First-principles data

Formula	Symmetry	Case	Theory	Remark	Result
trigonal BaSrPt$_2$As$_2$	P-3m1	-	hybrid DFT (HSE06)	-	atomic volume 24.8 Å^3/atom
CuPbAsO4	P-1	+1.5% biaxial strain in the (001) plane	DFT (r2SCAN)	-	longest As bond length in the first coordination shell 1.711 Å; strain along the (001) plane normal -1.316 %
cubic Co$_2$FeAl	Fm-3m	+0.75% uniaxial strain along [111]	SevenNet-0 (machine-learned potential)	-	lowest ω$_{opt}$(Γ) (< 0 if imaginary) 178.0 1/cm
tetragonal Ca$_3$MgRh$_4$N$_4$	I4/mmm	-	SevenNet-l3i5 (machine-learned potential)	-	polycrystalline shear modulus in the Voigt-Reuss-Hill approximation 40.39 GPa; E$_{VRH}$ 106.1 GPa; maximum zone-centre phonon frequency ω$_{max}$ of the modelled cell 577.1 1/cm; ΔE$_{mix}$ vs. P4/mmm CaRhN and P4/mmm MgRhN 43.12 meV/atom; Poisson's ratio (Hill) 0.314
orthorhombic TaMo$_2$N	Cmmm	-	r2SCAN+rVV10	-	atomic volume 13.8 Å^3/atom
tetragonal Ta$_2$NbNi	P4/mmm	-	MACE-MPA-0 (machine-learned potential)	-	formation energy per atom -0.07 eV per atom
rhombohedral Al$_2$C$_3$N$_6$	R-3c	-	DFT (r2SCAN)	-	lowest ω$_{opt}$(Γ) (< 0 if imaginary) 86.04 1/cm
orthorhombic SrCaBeP$_2$	Cmc2$_1$	-	DFT (PBEsol)	without LO-TO splitting	ω$_{max}$(Γ) 447 1/cm